Calculated properties

## the gas-phase oxidative addition IrCp + NH3 → IrH(NH2)Cp
PW6B95-D3(BJ)//ωB97X-D3(BJ) results
remark: the same calculation in ωB97M-V missed its lab check on activation energies; strong spin-orbit coupling is left out
activation enthalpy at 298 K relative to the separated reactants on the singlet surface: -77.8 kJ mol⁻¹

## Cp adsorbed on Si-terminated NiSi2(111) precovered with 7.8 O per nm², surface cell area 1.15 nm²
rev-vdW-DF2 results
remark: the layer has a lower arrangement that the search missed; the search may have missed a lower arrangement of the layer; may include a further rebuilding of the surface
adsorbate net charge from Bader charge analysis: -0.97 e
ΔΦ_ads: -0.52 eV
largest harmonic frequency of the adsorbed species: 3141 cm-1

## amorphous ternary oxide containing indium and zinc in a mole ratio of 2 to 1, random O atom, defects: none
r2SCAN with a full core hole results
remark: such values missed their lab check; a learned potential made the glass
center of gravity of the O K-edge absorption from 528 to 548 eV (mean of the 9 sites coordinated to 4 In, 1 eV broadening, energy scale calibrated to the measured ZnO peak): 538.26 eV
normalized first moment of the O K-edge XAS (528 to 548 eV, 1 eV broadening, aligned to the measured ZnO peak), averaged across the 4 sites with bonds to 1 In and 3 Zn: 538.52 eV

## reaction NiCp(NO)* → Ni(NO)* + (Cp)* on Ni/Si-terminated NiSi(111) precovered with 5.2 CH3 per nm², surface cell area 1.16 nm²
harmonic transition-state theory on rev-vdW-DF2 results
remark: this method missed its lab check on clean surfaces' barriers; the layer rearranges into a higher form than its reference, and a lower one may exist; a lower path may have been missed; may be too fast, as any rise to the separated fragments isn't counted
log10 of the probability of reaction per impinging gas molecule at 300 °C, provided the layer does not block it: -12.8

## wurtzite AlN in P63mc, Mo on Al's site, net spin 1 μB at charge +2 and 2 μB at charge +1
hybrid DFT (HSE06) results
configuration coordinate displacement ΔQ for the +2/+1 transition: 1.13 amu^½ Å
maximum atomic displacement between charge states +2 and +1: 0.09 Å

## initially adsorbate-free 4H-SiC(11-20) bearing 11.2 adsorbed HF per nm², 1.07 nm² surface cell
r2SCAN+rVV10 results
remark: a rebuilt layer, which a real surface needn't reach
mean net Bader charge before modification, lifted surface C atoms bonded to 2 added H atoms: -2.74 e
mean q_Bader(C) after modification, lifted surface C bonded to 2 added H atoms: -1.53 e
d_avg of uncleaved carbon–silicon back bonds before the surface is modified (surface C subsequently raised and coordinated by 2 added H): 1.761 Å
mean d(C–Si) of intact back bonds after modification (lifted surface C bearing 2 added H): 1.842 Å

## InGaZnO4 in the amorphous state, reaction Zn-O + H2S → Zn-SH + H-O of one molecule with one Zn-O bond, bond length 1.92 Å (representative site), attacked Zn bonded to 4 O, leaving O bonded to 1 Ga, 1 Zn and 1 In, angles to the bond 110° and 113°
PBE0-D3(BJ) on r2SCAN+rVV10 geometries results
remark: a learned potential made the glass
calculated band gap at Γ of the host cell before the molecule is added: 3.24 eV
calculated zone-center band gap of the supercell with the intact molecule next to the reaction site: 2.68 eV
calculated Γ-point band gap of the cell at the transition state: 2.62 eV
calculated E_g (supercell, Γ, product state): 3.24 eV

## the gas-phase addition RuO4 + GeH4 → RuO2(GeH3O)(OH)
r2SCAN-D4//ωB97X-D3(BJ) results
remark: not checked against measurements
activation enthalpy at 298 K relative to the separated reactants on the singlet surface: 15.8 kJ mol⁻¹

## ZrSiO4 in the amorphous state, reaction Si-O + NH3 → Si-NH2 + H-O of one molecule with one Si-O bond, single site chosen for a low-energy product: bond length 1.68 Å, Si under attack bound to 4 O, departing O bound to 1 Si and 2 Zr with angles of 101° and 129° to that bond
rev-vdW-DF2 on r2SCAN+rVV10 geometries results
remark: barely checked against measurements; a learned potential made the glass; other bonds change too; probably about 0.2 eV too low, to judge by coupled cluster on molecules; the search is unsure in glasses with a metal
transition state energy E_TS (referenced to the free gas and pristine glass): 1.33 eV

## *Al(CH3)2Cl decomposition to *Al(CH3)Cl + *CH3 over the Al-terminated (110) facet of Al3Ta already covered by 15.1 F adatoms per nm², surface cell area 1.4 nm²
RPBE//rev-vdW-DF2 results
remark: the layer has a lower arrangement that the search missed; the saddle has no imaginary mode on a rigid slab; the surface itself rearranges; counts from the reactant's rearranged layer; the search may have missed a lower arrangement of the layer; may include a further rebuilding of the surface; it binds differently on the clean surface; the clean surface's value is doubtful
ΔΔE_TS (covered − clean, each vs. gas phase): 1.56 eV

## gas-phase protolysis Ti(N(CH3)2)3Cp + HCOOH → Ti(N(CH3)2)2(HCOO)Cp + HN(CH3)2
PW6B95-D3(BJ)//ωB97X-D3(BJ) results
remark: the same calculation in ωB97M-V missed its lab check on transition metals' reaction enthalpies
ΔH_rxn at 298 K: -78.8 kJ mol⁻¹

## the gas-phase protolysis Sn(CH3)4 + HBr → Sn(CH3)3Br + CH4
transition-state theory with Eckart tunneling on ωB97M-V//ωB97X-D3(BJ) results
remark: this method missed its lab check on rates
log₁₀ reaction probability per collision (100 °C, high-pressure limit): -14.2
log₁₀ reaction probability per collision (200 °C, high-pressure limit): -11.9
log₁₀ reaction probability per collision (300 °C, high-pressure limit): -10.5
log₁₀ reaction probability per collision (400 °C, high-pressure limit): -9.4

## hexagonal La2O3 in P-3m1, No. 164, Al-N pair (Al_{La}–N_{O}), energetically preferred configuration in each charge state
hybrid DFT (HSE06) results
remark: not checked against measurements
V_rel (q = +2, E_F = VBM): 0.5 Å3
Ω_rel for q = +2 with E_F at the conduction-band minimum: 2.2 Å3

## I-doped β-Ga2O3 (C2/m, 5.56% of O sites substituted, 3.2×10²¹ cm⁻³), neutral-dopant supercell, site adjacent to 3 Ga atoms (1 on tetrahedral sites), cell held at the pristine r2SCAN lattice, spin-orbit coupling omitted
HSE06 on r2SCAN geometries results
remark: not checked against measurements; the valence band edge is ill-defined
calculated centroid of the lowest in-gap impurity band above the VBM: 0.39 eV
calculated E_min(IB) − E_VBM for the lowest in-gap impurity band: 0.06 eV
calculated E_top − E_VBM of the lowest in-gap impurity band: 0.87 eV
occupation of the lowest dopant-induced band in the gap: 100 %
share on I of the lowest impurity band in the gap: 42 %
share of the lowest impurity band in the gap residing on I's neighboring atoms: 7 %

## polar Pca2₁ HfO2 with cation-site fractions of 6.25% Al and 3.12% W, fully relaxed, single Hf29Al2WO64 SQS
hybrid DFT (HSE06) results
remark: not checked against measurements; uncertain, as one strain is very soft
Hill-averaged bulk modulus: 162 GPa
Hill shear modulus, G_H: 89 GPa

## amorphous ternary oxide containing gallium and zinc in a mole ratio of 1 to 1, O atom (bonded to 1 Ga and 2 Zn; 3.10 Å from the defect) at an O vacancy holding one H (charge -1; as H on metal; the missing O was bonded to 2 Ga and 1 Zn; nearest metals Ga at 1.7 Å, Ga at 2.0 Å, Zn at 2.2 Å, Ga at 3.6 Å and Ga at 3.6 Å)
DFT (r2SCAN) results
remark: not checked against measurements; a learned potential made the glass; metals trap two of the electrons; without the cell's charged background, about 0.2 eV higher per unit of positive charge; with the core hole its sign may differ
O 1s XPS binding energy shift (initial-state approximation) referenced to the mean of all O sites in the defect-free film: -0.81 eV
initial-state oxygen 1s core-electron binding energy minus that of the same atom without the defect: -0.20 eV

## germanium dangling bond with two Si back-bonds and one Ge back-bond near the SiO2/Si0.5Ge0.5(001) interface, Si0.5Ge0.5 relaxed, 0.5 Å into the Si0.5Ge0.5 from interface 2, total charge +1, reaction: Ge-H + H in a bond of the channel → bare Ge + H2
r2SCAN + harmonic transition-state theory results
remark: one path at one site in one model; the reactants have a lower arrangement; only H's modes are counted; no tunnelling; the same calculation in HSE06 missed its lab check
ratio of forward rate constants for H and D, k_f(H)/k_f(D), at 125 °C: 1.9
ratio of forward rate constants for H and D, k_f(H)/k_f(D), at 400 °C: 1.6

## AsGa in F-43m, No. 216, As-core undissociated 60° dislocation with Mn on the Ga site,, Burgers vector 1/2⟨110⟩, line along ⟨110⟩, glide plane (111), core structure: glide set, with a 5/7 ring and a single period, one defect per 16.0 Å of line
HSE06 on r2SCAN geometries results
remark: not checked against measurements; includes the potential of a charged line, which depends on the cell
ε(+2/-1) − E_VBM,bulk at the core: 0.36 eV

## Hf atom occupying an Ru site in amorphous Ru80P20, sample mean, one value per site
RPBE on r2SCAN geometries results
remark: not checked against measurements; a learned potential made the glass; other atoms move most in some hops; some hops end in hardly any well; sites were chosen for an easy hop of the host's atom
barrier to jump into a neighbouring Ru vacancy: 0.50 eV

## (001) slab of Hf0.5Zr0.5O2 in the monoclinic P21/c phase between shorted Rh(110) capacitor plates, 8 cation planes thick, ordered alloy, clamped to the polar phase's lattice, twofold axis a along the polar phase's long axis, fcc Rh strained to fit the film, abrupt single-domain model, at the narrower of its two interfaces
r2SCAN+rVV10 results
remark: not checked against measurements
N_contacts/A for Zr(film)–Rh(electrode): 10.1 per nm²
minimum distance between Zr in the film and Rh in the electrode: 3.03 Å
avg. contact length, film Zr to electrode Rh: 3.34 Å

## rhombohedral LaAlO3 in R-3c, N on O's site next to N on O's site, charge +4, C1 symmetry
HSE06 at r2SCAN's lattice results
remark: the structure may be metastable in r2SCAN
N–N bond length at the defect: 1.104 Å

## SeZn, Li-vacancy pair (Li_{Zn}–V_{Zn}), net charge -1 e
DFT (r2SCAN) results
remark: such values missed their lab check, which had only other elements
Zn 2p ΔBE (initial state, defective minus perfect crystal, 2-atom average at 4.4 Å from the defect center): -0.52 eV
Zn 2p ΔBE (initial state, defective minus perfect crystal, 2-atom average at 5.1 Å from the defect center): -0.46 eV
Zn 2p ΔBE (initial state, defective minus perfect crystal, 2-atom average at 5.2 Å from the defect center): -0.16 eV
defect-induced change in the 2p binding energy of one zinc atom 6.3 Å from the center of the defect (initial-state model, relative to the perfect crystal): 0.35 eV

## amorphous ternary oxide containing indium and gallium in a mole ratio of 2 to 1, In atom (bonded to 5 O; 2.63 Å from the defect) at an O vacancy holding two H (charge +2; as one H on metal and a hydroxyl; the missing O was bonded to 2 In and 1 Ga; nearest metals Ga at 1.9 Å, In at 2.2 Å, In at 2.2 Å, In at 3.4 Å and In at 3.7 Å)
DFT (r2SCAN) results
remark: such values missed their lab check, which had only other elements; a learned potential made the glass
C_Q (e²qQ/h) of ¹¹⁵In: 279 MHz
electric field gradient asymmetry parameter: 0.67

## amorphous HfF4, ligand transfer F* + SOCl2 → Cl* + SOFCl, which hands Cl to a top Hf atom (originally bonded to 6 F), 1.39 nm² cell
ωB97M-V//r2SCAN+rVV10 results
remark: r2SCAN+rVV10 missed its lab check on barriers; a lower path may exist; one site of one small amorphous model; the barrier may be largely the molecule's release from another site
intrinsic barrier from the adsorbed state: 0.83 eV
E_TS relative to the separated reactants: -0.23 eV
reverse barrier from the adsorbed products: 0.19 eV
overall barrier including desorption (largest rise from any state to a later one): 1.08 eV

## extra tin atom in amorphous hydrogenated silicon carbide (a-SiC:H) with H content of 42%, mean of per-cell minimum-energy sites
HSE06 on r2SCAN geometries results
remark: not checked against measurements; the glass is a bond-switching model
(2+/+) double donor level above the valence band: 0.39 eV
(+/0) donor level above the valence band: 0.57 eV

## substitutional chlorine impurity (Cl_O) in an amorphous oxide of In and Ga in the atomic ratio 3:1
hybrid DFT (HSE06) results
remark: a learned potential made the glass; not checked against measurements; some sites trap no further electrons; some of its traps are shallow in r2SCAN, and may ionise in a larger cell
site-to-site variation (standard deviation) of the +1/-1 defect level: 0.47 eV

## the gas-phase protolysis Ni(CH2CHCH2)Cp + HBr → NiCpBr + CH3CHCH2
ωB97X-D3(BJ) results
entropy change from separated reactants to the triplet-path TS at 298 K and 1 bar: -109.1 J/(mol K)
zero-point energy contribution to the activation enthalpy relative to the separated reactants on the triplet pathway: -3.3 kJ mol⁻¹

## thermal ALD of Co on Co(0001) from CoCp2 and H2O2, doses: 10 Pa for 2 s then 100 Pa for 10 s, with 5 s purges
a mean-field microkinetic model on rev-vdW-DF2 (worse than guessing on published processes) results
remark: this model missed its lab check; may miss an oxide, with no Hubbard U; the model has no sink for the precursor's carbon, so any that stays limits growth; self-limited growth
net growth per cycle (GPC) of Co at 300 °C: 1.8 atoms/nm²
net growth per cycle (GPC) of Co at 400 °C: 2.0 atoms/nm²

## am-Al2O3 with a surface OH concentration of 7.2 per nm², surface Al atom (bonded to 4 O; 3.0 Å below the adsorbate-free surface's top heavy atom) beside reacted ZrCp(NMe2)3 (turned into C11H24N3Zr (with H from the slab, on O)), coverage 0.45 × 10¹⁴ cm⁻²
HSE06 ΔSCF on r2SCAN+rVV10 geometries results
remark: its lab check passed, but had no case like this; one small patch, and a learned potential made the glass; the surface is metastable, as it has a lower form; its calibration, in a metal, may not carry over; other products may be lower
BE(Al 2p3/2) relative to E_vac of the surface prior to adsorption (single-line experimental calibration): 79.35 eV

## amorphous Si3N4 with 4.3 NH2/nm² and 4.3 NH/nm², band of the scissor of NH2 bonded to Si (mixed with the scissor of NH2 bonded to Hf and Si; 3 modes per cell) at the reacting site after the step N-H* + HfCl4 → N-HfCl3* + HCl, cell area 1.2 nm²
DFT-PBEsol results
remark: not checked against measurements; one small patch, and a learned potential made the glass; the product may have lower forms
integrated IR absorption intensity per cell, polarised along the surface normal: 42 km/mol

## perovskite-type SrZrO3 with 1 Mg on the Zr sublattice and 1 vacancy on the O sublattice per 8 formula units, most stable of the configurations tested, unstressed, P1 space group
r2SCAN+rVV10 results
remark: not checked against measurements
effective coordination number (ECoN) of Zr: 5.8
maximum displacement d_max of Zr from its ideal site: 0.18 Å
mean distance between magnesium and its coordinating neighbours: 2.039 Å
minimum Mg bond distance d_min: 1.961 Å
effective coordination number (ECoN) of Mg: 4.9
maximum displacement d_max of Mg from its ideal site: 0.14 Å

## hydroxylated m-HfO2(-111) with terminal and bridging OH coverages of 2.3 and 2.3 nm⁻², N atom (in C6H17HfN3; bonded to 2 C and Hf) of the adsorbed product of the step O-Hf(NMe2)3* + O → O-Hf(NMe2)2(NMeCH2)* + OH (earlier: Hf(NMe2)4 binds at O-H and loses NMe2 as HNMe2), coverage 0.76 × 10¹⁴ cm⁻²
HSE06 ΔSCF on r2SCAN+rVV10 geometries results
remark: not checked against measurements; the product may have lower forms
N 1s binding energy shift relative to N bonded to 2 C and one Hf in gas-phase TDMAH: -0.26 eV